DFT results

Task: estimate the WC result for CdZn₃Se₃Te (space group No. 156).
Answer: hole mass (harmonic mean over directions) 0.192 m_e